[PBEsol] rhombohedral NaBe4P3 [R-3m, #166]: hole mass (harmonic mean over directions) = 0.430 m_e
[r2SCAN] zinc telluride: hole mass (harmonic mean over directions) = 0.226 m_e [experiment: hole mass = 0.6 m_e (zincblende)]
[PBEsol] rhombohedral GaAl4P2As3 [R3m, #160], strained +1.8% in shear between [11-20] and [0001]: hole mass (harmonic mean over directions) = 0.230 m_e, energy relative to the unstrained cell = 0.829 meV/atom, shear stress = 0.674 GPa
[r2SCAN-L] carbon dioxide phase I, P = 4 GPa (remark: doubtful): hole mass (harmonic mean over directions) = 3.708 m_e